Computed values

| crystal | system | method | remark | result |
|---|---|---|---|---|
| Mg on In's site near the interface of amorphous Al2O3 on amorphous In3GaZn2O8 | 2.4 Å into the amorphous In3GaZn2O8 from interface 1 | HSE | one site in one model; a metastable level; the glass itself may hold the carrier; this method missed its lab check | (0/-1) charge transition level above the VBM of amorphous In3GaZn2O8 0.94 eV |
| interstitial hydrogen near the interface between amorphous HfO2 and the underlying amorphous In3GaZn2O8 | 0.2 Å into the amorphous HfO2 from interface 1, bonded to 1 O at charge +1, bonded to 1 In + 1 Zn at charge -1 | HSE | one site in one model; one charge is only metastable; this method missed its lab check | (+1/-1) charge transition level above the VBM of amorphous In3GaZn2O8 2.91 eV; depth of the (+1/-1) defect level below the conduction band edge of amorphous In3GaZn2O8 -0.64 eV; (+1/-1) charge transition level above the VBM of amorphous HfO2 3.32 eV; depth of the (+1/-1) defect level below the conduction band edge of amorphous HfO2 2.23 eV |